Computed values

Within r²SCAN, a Na₃CdSbO₅(1̄31) slab [P1̄, #2] is found to have a surface energy of 0.73 J/m2. a PdIn₁₄Ge₆S₂₈(010) slab [P1̄, #2] was studied in r²SCAN, where its surface energy equals 0.22 J/m2. Within r²SCAN+rVV10, a SiB₅CP₅(0001) slab [P3m1, #156] (remark: may be polar) is found to have a surface energy of 2.65 J/m2. The (001) facet of Mg-V-Cu compound MgV₆Cu₇ [C2/m, #12] was studied in r²SCAN, where its surface energy equals 1.39 J/m2. Within r²SCAN+rVV10, a Ga₆AlAs₄Te₄(110) slab [F4̄3m, #216] is found to have a surface energy of 0.54 J/m2. The (112̄0) facet of Cu₂S (copper sulfide) [P3̄1c, #163] was studied in r²SCAN (remark: perhaps lowered by a distortion), where its surface energy equals 0.08 J/m2. The (101̄1) facet of K₁₁Zr₂₄N₃₆ (potassium zirconium nitride) [P3̄1m, #162] was studied in r²SCAN, where its surface energy equals 1.71 J/m2. a NaBa₄B₃N₆(100) slab [Im3̄m, #229] was studied in r²SCAN (remark: may be polar), where its surface energy equals 1.17 J/m2. a D022 TiAl₃(001) slab [I4/mmm, #139] was studied in r²SCAN, where its surface energy equals 1.95 J/m2. The (101̄2) facet of InAlO₃ (indium aluminum oxide) [P6₃/mmc, #194] was studied in r²SCAN, where its surface energy equals 1.46 J/m2. The (0001) facet of AgBiS₂ (silver bismuth sulfide) [P3̄m1, #164] was studied in r²SCAN+rVV10, where its surface energy equals 0.15 J/m2. Within r²SCAN, the (101̄1) facet of MnPdGe (manganese palladium germanide) [P6̄2m, #189] is found to have a surface energy of 1.08 J/m2. Within r²SCAN, a perovskite LaWN₃(011̄2) slab (remark: may be polar) is found to have a surface energy of 1.70 J/m2. Within r²SCAN, the (100) surface of Cd3Sb2O6 [P-1] is found to have a surface energy of 0.13 J/m2. a ReCo₃Ge₅Te₃(100) slab [Pc, #7] (spin-restricted) was studied in r²SCAN (remark: may be polar), where its surface energy equals 0.87 J/m2. The (112) facet of CsSn₂Br₅ (cesium tin bromide) [I4/mcm, #140] was studied in r²SCAN+rVV10, where its surface energy equals 0.22 J/m2.